Relaxed structures from a DFT study of C on Sb's site at the Sb core of the 30° Shockley partial in AlSb (F-43m)

They can include metastable forms and reference structures, such as a clean host or a free molecule. Learned potentials proposed many of the starting structures, and made any amorphous part.

The defect in the dipole's cell (Al288CSb287, charge +1), relaxed in r2SCAN:
576
Lattice="23.3494 -21.4254 1.0394 22.1577 21.4254 -0.9375 0 0 17.4789" pbc="T T T"
Sb 13.611 10.244 -0.4
Al 16.152 11.127 -0.265
Al 31.351 11.25 -0.333
Sb 18.711 6.652 -0.212
Sb 26.327 6.691 -0.18
Al 21.241 7.546 -0.178
Al 28.844 7.601 -0.238
Sb 21.224 10.226 -0.195
Sb 28.84 10.284 -0.246
Al 23.751 11.116 -0.191
Sb 16.185 13.813 -0.237
Sb 23.757 13.794 -0.153
Al 18.725 14.697 -0.164
Al 26.279 14.682 -0.187
Sb 23.871 3.112 -0.09
Al 18.757 3.968 -0.138
Al 26.388 4.013 -0.116
Sb 18.805 17.379 -0.067
Sb 26.329 17.355 -0.1
Al 23.992 0.436 0.042
Al 21.348 18.281 -0.046
Sb 14.033 -0.677 0.143
Al 16.473 0.358 0.051
Al 29.265 -3.119 0.255
Sb 31.912 -7.564 0.423
Sb 34.465 -3.911 0.418
Al 13.55 -3.433 0.359
Al 34.445 -6.618 0.525
Al 11.683 -6.201 0.505
C 11.675 -4.191 0.494
Sb 9.259 -7.504 0.635
Al 6.693 -3.199 0.764
Al 37.026 -3.067 0.908
Sb 6.712 -0.498 0.933
Al 4.275 0.474 1.043
Sb 44.906 -0.461 1.166
Al 42.405 0.45 1.237
Sb 4.624 3.132 1.314
Sb 37.196 -0.405 1.377
Al 7.203 3.977 1.386
Sb 7.248 6.664 1.494
Al 37.575 4.098 1.615
Sb 37.614 6.761 1.659
Al 9.794 7.538 1.701
Sb 12.436 3.047 1.826
Sb 35.073 3.26 1.813
Al 32.588 7.646 1.802
Sb 32.569 10.307 1.825
Al 12.344 11.166 1.761
Sb 14.907 6.668 1.866
Sb 30.097 6.693 1.937
Sb 17.429 10.241 1.932
Al 27.542 11.126 1.942
Sb 10.479 -0.793 1.982
Al 14.956 3.985 1.952
Al 30.159 4.015 2.005
Sb 22.522 6.669 2.014
Al 17.44 7.559 1.957
Al 25.045 7.559 2.003
Sb 25.021 10.234 1.988
Al 19.961 11.126 1.986
Sb 19.982 13.807 2.025
Sb 27.54 13.794 1.976
Al 22.512 14.696 2.04
Al 10.708 -3.502 2.14
Sb 32.741 -0.454 2.12
Sb 20.061 3.104 2.067
Sb 27.653 3.112 2.071
Al 22.585 3.994 2.081
Sb 22.581 17.375 2.137
Al 25.112 18.274 2.105
Sb 25.295 -0.457 2.221
Al 12.814 0.412 2.231
Al 20.208 0.433 2.241
Al 27.808 0.437 2.183
Sb 17.698 -0.461 2.289
Sb 20.404 -18.294 2.394
Al 22.926 -17.389 2.352
Sb 22.995 -14.713 2.444
Al 22.982 -6.688 2.449
Sb 15.229 -4.034 2.422
Sb 22.908 -4.013 2.375
Al 17.756 -3.135 2.359
Al 25.436 -3.131 2.382
Al 17.971 -13.793 2.507
Al 25.526 -13.826 2.452
Sb 17.973 -11.125 2.535
Sb 25.549 -11.147 2.485
Al 28.084 -10.265 2.531
Al 20.491 -10.243 2.486
Sb 20.461 -7.57 2.466
Sb 28.072 -7.585 2.502
Sb 30.561 -4.013 2.482
Al 33.089 -3.079 2.534
Al 12.901 -10.17 2.626
Sb 12.851 -7.487 2.602
Al 15.387 -6.692 2.561
Al 30.606 -6.691 2.583
Al 35.052 0.721 2.628
Sb 33.167 -11.187 2.69
Sb 35.717 -7.559 2.741
Al 7.894 -6.736 2.801
Sb 8.083 -4.089 2.819
Al 38.265 -6.703 2.977
Al 8.211 0.378 2.992
Sb 38.33 -4.019 3.072
Al 40.893 -3.143 3.163
Sb 3.089 -0.467 3.232
Al 0.599 0.457 3.3
Sb 41.152 -0.47 3.403
Al 38.651 0.409 3.517
Sb 8.524 3.029 3.549
Sb 38.801 3.112 3.752
Al 36.353 7.667 3.847
Al 11.084 3.894 3.941
Sb 11.076 6.602 3.915
Al 33.87 4.192 4.005
Sb 33.827 6.832 3.995
Al 13.609 7.544 4.027
Sb 13.612 10.243 3.97
Al 31.311 11.159 4.032
Al 28.832 7.574 4.127
Sb 28.8 10.245 4.12
Al 16.151 11.133 4.105
Sb 16.176 13.821 4.137
Sb 16.249 3.105 4.18
Sb 31.426 3.112 4.178
Al 18.782 3.995 4.235
Al 26.38 3.998 4.249
Sb 18.721 6.674 4.158
Sb 26.317 6.673 4.186
Al 21.252 7.56 4.191
Sb 21.235 10.24 4.172
Al 23.763 11.129 4.175
Sb 23.782 13.809 4.212
Al 18.716 14.699 4.212
Al 26.309 14.701 4.173
Sb 26.424 17.38 4.234
Al 31.52 0.414 4.329
Sb 23.866 3.105 4.274
Sb 18.784 17.38 4.317
Al 21.324 18.279 4.331
Sb 21.516 -0.457 4.413
Sb 29.017 -0.46 4.412
Al 16.387 0.438 4.45
Al 24.024 0.432 4.395
Sb 24.172 -18.29 4.534
Al 26.715 -17.392 4.544
Sb 19.077 -4.014 4.548
Al 21.605 -3.131 4.536
Al 19.146 -17.391 4.592
Sb 26.787 -14.714 4.64
Al 21.733 -13.818 4.635
Sb 24.254 -7.577 4.644
Al 19.19 -6.685 4.648
Sb 26.72 -4.022 4.589
Al 29.25 -3.124 4.632
Sb 13.869 -0.491 4.557
Sb 19.213 -14.713 4.677
Al 29.331 -13.837 4.705
Sb 29.363 -11.15 4.728
Sb 21.749 -11.14 4.669
Al 24.276 -10.255 4.665
Al 16.709 -10.243 4.728
Sb 16.683 -7.579 4.718
Al 26.786 -6.699 4.672
Sb 11.571 -3.999 4.731
Al 14.083 -3.171 4.67
Sb 14.182 -11.092 4.788
Al 31.903 -10.257 4.849
Sb 31.917 -7.56 4.792
Sb 34.484 -3.908 4.783
Al 11.646 -6.676 4.855
Al 34.452 -6.616 4.891
Sb 9.14 -7.605 4.988
Al 6.828 -3.181 5.054
Sb 6.992 -0.492 5.235
Al 35.111 0.722 5.244
Al 37.068 -3.098 5.26
Al 4.466 0.443 5.366
Sb 44.826 -0.461 5.561
Al 42.326 0.454 5.645
Sb 37.43 -0.469 5.727
Sb 4.654 3.118 5.67
Al 7.218 3.979 5.724
Sb 7.257 6.667 5.846
Al 37.597 4.108 5.946
Sb 37.615 6.774 6.016
Sb 35.113 3.24 6.137
Al 9.801 7.54 6.062
Al 12.346 11.17 6.129
Sb 12.403 3.04 6.219
Sb 14.899 6.662 6.242
Al 32.578 7.638 6.208
Sb 32.564 10.293 6.21
Al 14.944 3.976 6.333
Al 30.146 4.011 6.344
Sb 30.086 6.686 6.307
Al 17.437 7.557 6.327
Sb 17.429 10.24 6.299
Al 27.534 11.113 6.316
Sb 20.077 3.114 6.437
Sb 27.64 3.107 6.441
Sb 22.526 6.673 6.382
Al 25.048 7.556 6.37
Sb 25.015 10.23 6.359
Al 19.965 11.125 6.354
Sb 19.992 13.807 6.389
Sb 27.527 13.782 6.352
Al 22.523 14.699 6.402
Al 25.149 18.28 6.44
Sb 32.956 -0.393 6.475
Al 22.598 3.998 6.451
Sb 22.611 17.378 6.484
Sb 17.752 -0.457 6.596
Sb 25.26 -0.463 6.611
Al 20.25 0.443 6.579
Al 27.763 0.432 6.583
Al 22.913 -17.386 6.726
Sb 22.892 -4.014 6.739
Al 25.421 -3.136 6.75
Sb 20.386 -18.291 6.77
Sb 22.988 -14.709 6.816
Al 25.519 -13.816 6.822
Sb 20.457 -7.566 6.839
Al 22.979 -6.688 6.822
Sb 15.366 -4.039 6.847
Sb 30.583 -3.99 6.847
Al 17.861 -3.131 6.758
Al 12.671 0.417 6.799
Al 17.974 -13.793 6.874
Sb 17.97 -11.125 6.908
Sb 25.548 -11.137 6.854
Al 28.085 -10.256 6.902
Al 20.487 -10.241 6.856
Sb 28.08 -7.574 6.871
Al 15.421 -6.71 6.909
Al 33.118 -3.044 6.891
Al 12.932 -10.273 7.008
Sb 12.917 -7.617 7
Al 30.617 -6.675 6.95
Sb 33.17 -11.186 7.057
Sb 35.714 -7.555 7.114
Al 10.401 -3.293 7.108
Al 7.886 -6.771 7.201
Sb 7.891 -4.112 7.287
Al 38.26 -6.698 7.359
Sb 38.314 -4.013 7.471
Sb 3.141 -0.457 7.523
Al 8.021 0.474 7.548
Al 40.875 -3.13 7.55
Al 0.641 0.457 7.615
Sb 10.382 -0.684 7.799
Sb 41.056 -0.449 7.827
Sb 8.473 3.105 7.947
Al 38.547 0.49 7.975
Sb 38.776 3.171 8.137
Al 36.359 7.632 8.232
Al 11.063 3.92 8.327
Sb 11.069 6.621 8.289
Sb 13.615 10.25 8.339
Al 33.866 4.064 8.352
Sb 33.851 6.734 8.358
Al 13.606 7.553 8.4
Al 31.298 11.145 8.407
Sb 16.273 3.112 8.547
Sb 31.389 3.134 8.538
Sb 18.728 6.685 8.527
Al 28.824 7.558 8.502
Sb 21.232 10.241 8.544
Sb 28.792 10.229 8.494
Al 16.157 11.131 8.475
Al 23.758 11.125 8.548
Sb 16.19 13.817 8.503
Al 31.601 0.47 8.619
Al 18.796 4.01 8.603
Al 26.382 3.996 8.624
Sb 26.308 6.67 8.56
Al 21.257 7.564 8.561
Sb 23.767 13.803 8.586
Al 18.731 14.701 8.576
Al 26.291 14.688 8.55
Sb 26.332 17.365 8.634
Sb 29.091 -0.452 8.747
Sb 23.866 3.105 8.65
Sb 18.82 17.382 8.671
Al 21.37 18.28 8.694
Sb 21.48 -0.453 8.802
Al 23.993 0.431 8.782
Al 16.568 0.453 8.791
Sb 24.183 -18.29 8.892
Al 26.724 -17.392 8.897
Al 21.631 -3.127 8.926
Sb 14.115 -0.491 8.88
Al 19.142 -17.384 8.972
Sb 26.791 -14.715 8.999
Al 21.73 -13.814 9.008
Sb 21.747 -11.136 9.04
Al 24.275 -10.251 9.036
Sb 24.258 -7.573 9.014
Al 19.189 -6.686 9.028
Al 26.789 -6.693 9.04
Sb 19.117 -4.011 8.962
Sb 26.72 -4.015 8.956
Al 14.136 -3.174 9.049
Al 29.256 -3.121 8.994
Sb 19.208 -14.706 9.053
Al 29.336 -13.844 9.066
Sb 29.364 -11.156 9.094
Al 16.704 -10.249 9.105
Sb 16.676 -7.579 9.097
Sb 14.185 -11.126 9.201
Al 31.903 -10.26 9.217
Sb 31.912 -7.563 9.162
Al 11.689 -6.852 9.238
Sb 11.699 -4.223 9.237
Sb 34.464 -3.909 9.157
Al 34.445 -6.616 9.264
Sb 9.14 -7.629 9.374
Al 6.681 -3.152 9.495
Al 37.026 -3.065 9.647
Sb 6.715 -0.46 9.666
Al 4.266 0.481 9.78
Sb 44.91 -0.46 9.905
Al 42.408 0.45 9.976
Sb 37.197 -0.403 10.117
Sb 4.617 3.139 10.053
Al 7.187 4.006 10.126
Sb 7.243 6.686 10.233
Al 37.573 4.106 10.362
Sb 37.608 6.772 10.417
Al 9.795 7.543 10.442
Al 32.585 7.629 10.548
Al 12.346 11.169 10.501
Sb 12.441 3.066 10.569
Sb 35.071 3.263 10.556
Sb 14.911 6.68 10.608
Sb 32.567 10.286 10.572
Sb 10.447 -0.69 10.736
Al 14.965 4 10.696
Al 30.157 4.005 10.748
Sb 30.093 6.681 10.68
Al 17.446 7.567 10.7
Al 25.045 7.557 10.746
Sb 17.433 10.248 10.673
Sb 25.015 10.232 10.731
Al 19.967 11.131 10.728
Al 27.535 11.116 10.688
Sb 27.533 13.787 10.721
Sb 20.069 3.113 10.811
Sb 27.649 3.106 10.813
Al 22.592 3.997 10.824
Sb 22.523 6.672 10.756
Sb 19.988 13.813 10.765
Al 22.52 14.699 10.782
Sb 32.741 -0.452 10.86
Al 27.806 0.432 10.924
Sb 22.605 17.378 10.883
Al 25.144 18.275 10.868
Sb 17.719 -0.453 11.038
Sb 25.293 -0.46 10.964
Al 12.825 0.438 11.004
Al 20.225 0.442 10.988
Sb 20.404 -18.293 11.133
Al 22.927 -17.388 11.09
Sb 22.899 -4.012 11.131
Al 25.43 -3.134 11.128
Sb 22.995 -14.712 11.181
Al 25.526 -13.824 11.19
Sb 25.547 -11.146 11.222
Al 20.487 -10.241 11.23
Sb 20.461 -7.567 11.214
Sb 28.071 -7.585 11.24
Al 22.983 -6.687 11.193
Sb 30.558 -4.012 11.219
Al 17.857 -3.128 11.153
Al 17.967 -13.793 11.251
Sb 17.968 -11.124 11.285
Al 28.083 -10.266 11.27
Al 15.415 -6.703 11.293
Al 30.604 -6.691 11.322
Sb 15.359 -4.031 11.257
Al 33.087 -3.078 11.273
Sb 33.169 -11.183 11.43
Al 12.932 -10.267 11.421
Al 10.432 -3.295 11.426
Al 35.053 0.723 11.369
Sb 12.913 -7.61 11.456
Sb 35.718 -7.556 11.48
Al 7.892 -6.761 11.582
Sb 7.912 -4.098 11.637
Al 38.267 -6.701 11.716
Al 8.181 0.447 11.74
Sb 38.334 -4.018 11.808
Al 40.9 -3.143 11.899
Sb 3.097 -0.463 11.977
Al 0.603 0.456 12.04
Sb 41.154 -0.47 12.142
Al 38.653 0.408 12.256
Sb 8.507 3.075 12.294
Sb 38.802 3.111 12.493
Al 36.353 7.669 12.624
Al 11.083 3.898 12.69
Al 33.87 4.193 12.75
Sb 11.076 6.606 12.658
Sb 33.827 6.832 12.744
Sb 13.613 10.244 12.711
Al 13.609 7.545 12.771
Al 16.151 11.133 12.847
Al 31.312 11.159 12.776
Sb 16.246 3.102 12.922
Sb 31.427 3.112 12.922
Sb 18.72 6.672 12.9
Sb 26.317 6.673 12.928
Al 21.25 7.559 12.934
Al 28.832 7.574 12.868
Sb 21.235 10.239 12.915
Sb 28.801 10.244 12.863
Al 23.763 11.129 12.921
Sb 16.176 13.821 12.877
Al 26.31 14.701 12.926
Sb 23.866 3.105 13.019
Al 18.779 3.993 12.977
Al 26.38 3.997 12.992
Sb 23.782 13.809 12.956
Al 18.717 14.699 12.951
Sb 26.428 17.38 13.027
Al 24.025 0.432 13.141
Al 31.521 0.414 13.071
Sb 18.787 17.38 13.054
Al 21.328 18.278 13.07
Sb 21.517 -0.458 13.164
Sb 29.018 -0.46 13.154
Al 16.382 0.433 13.19
Sb 24.173 -18.29 13.273
Al 19.147 -17.392 13.332
Al 26.713 -17.389 13.287
Sb 26.722 -4.023 13.331
Al 21.609 -3.132 13.31
Sb 13.863 -0.495 13.314
Sb 19.214 -14.713 13.419
Sb 26.786 -14.712 13.38
Al 21.734 -13.819 13.374
Sb 21.75 -11.141 13.409
Al 24.277 -10.255 13.405
Sb 24.255 -7.578 13.386
Al 19.192 -6.685 13.401
Al 26.787 -6.7 13.413
Sb 19.083 -4.013 13.367
Al 14.073 -3.177 13.448
Al 29.251 -3.125 13.372
Al 29.33 -13.834 13.452
Sb 29.363 -11.148 13.47
Al 16.706 -10.237 13.481
Sb 16.682 -7.572 13.472
Sb 31.917 -7.559 13.53
Sb 34.485 -3.907 13.52
Sb 14.184 -11.09 13.613
Al 31.903 -10.256 13.59
Al 11.646 -6.666 13.637
Al 34.452 -6.615 13.63
Sb 9.143 -7.605 13.759
Sb 11.568 -3.988 13.771
Al 6.828 -3.171 13.915
Al 37.069 -3.099 13.996
Sb 6.995 -0.484 13.981
Al 35.111 0.72 13.984
Al 4.468 0.445 14.116
Sb 44.829 -0.462 14.301
Al 42.329 0.453 14.384
Sb 4.651 3.119 14.414
Sb 37.431 -0.472 14.465
Al 7.214 3.979 14.488
Sb 7.256 6.667 14.595
Al 37.601 4.099 14.692
Sb 37.624 6.762 14.773
Al 9.8 7.54 14.806
Sb 35.115 3.238 14.879
Al 12.344 11.169 14.87
Sb 12.392 3.013 14.961
Sb 14.893 6.647 14.983
Al 32.583 7.657 14.954
Sb 17.425 10.231 15.04
Sb 32.569 10.316 14.959
Al 14.928 3.956 15.076
Al 30.149 4.021 15.087
Sb 22.524 6.668 15.124
Sb 30.092 6.699 15.05
Al 17.429 7.547 15.07
Al 25.047 7.556 15.113
Sb 25.019 10.23 15.102
Al 19.959 11.12 15.096
Al 27.54 11.117 15.062
Sb 19.986 13.802 15.13
Sb 27.53 13.784 15.1
Al 22.516 14.695 15.144
Sb 32.957 -0.393 15.216
Sb 20.066 3.103 15.179
Sb 27.645 3.113 15.183
Al 22.589 3.992 15.193
Sb 22.595 17.375 15.232
Al 25.128 18.278 15.203
Sb 17.728 -0.472 15.341
Al 20.23 0.431 15.323
Al 27.767 0.437 15.324
Sb 25.264 -0.461 15.353
Sb 20.389 -18.293 15.509
Al 22.915 -17.388 15.466
Sb 22.905 -4.016 15.496
Al 17.756 -3.143 15.547
Al 25.431 -3.134 15.497
Sb 22.991 -14.711 15.554
Al 17.977 -13.79 15.616
Al 25.521 -13.817 15.564
Sb 25.55 -11.139 15.594
Al 28.087 -10.257 15.644
Al 20.492 -10.242 15.599
Sb 20.459 -7.57 15.587
Sb 28.083 -7.575 15.611
Al 15.388 -6.683 15.643
Al 22.981 -6.69 15.566
Sb 30.587 -3.99 15.585
Al 33.121 -3.045 15.63
Al 12.652 0.384 15.572
Sb 17.974 -11.122 15.654
Al 30.619 -6.675 15.69
Sb 15.223 -4.024 15.702
Sb 33.169 -11.186 15.797
Al 12.904 -10.164 15.803
Sb 35.713 -7.556 15.853
Sb 12.86 -7.483 15.856
Al 7.884 -6.756 15.981
Al 38.259 -6.699 16.098
Sb 8.024 -4.108 16.097
Sb 38.312 -4.014 16.208
Al 40.873 -3.133 16.285
Sb 3.139 -0.46 16.269
Al 8.048 0.412 16.304
Al 10.652 -3.498 16.391
Al 0.641 0.457 16.357
Sb 10.399 -0.784 16.563
Sb 41.059 -0.453 16.565
Al 38.549 0.481 16.714
Sb 8.485 3.06 16.687
Sb 38.783 3.158 16.877
Sb 11.066 6.612 17.029
Al 36.355 7.649 16.971
Al 11.063 3.908 17.067
Al 33.868 4.069 17.091
Sb 33.853 6.74 17.098
Al 13.602 7.546 17.138
Sb 16.231 3.041 17.288
Sb 31.392 3.138 17.278
Al 31.604 0.474 17.358
Sb 21.477 -0.452 17.54
Sb 29.095 -0.45 17.487
Sb 24.184 -18.291 17.633
Al 26.725 -17.395 17.642
Al 19.145 -17.386 17.71
Sb 26.791 -14.717 17.741
Al 21.734 -13.817 17.747
Sb 19.097 -4.014 17.699
Sb 26.732 -4.015 17.697
Al 21.616 -3.126 17.664
Sb 19.214 -14.709 17.79
Al 29.338 -13.848 17.814
Sb 29.364 -11.159 17.838
Sb 21.754 -11.14 17.779
Al 24.28 -10.253 17.776
Al 16.702 -10.23 17.844
Sb 16.655 -7.563 17.834
Sb 24.263 -7.576 17.754
Al 19.172 -6.689 17.767
Al 26.793 -6.693 17.78
Sb 14.182 -11.105 17.939
Al 31.902 -10.261 17.958
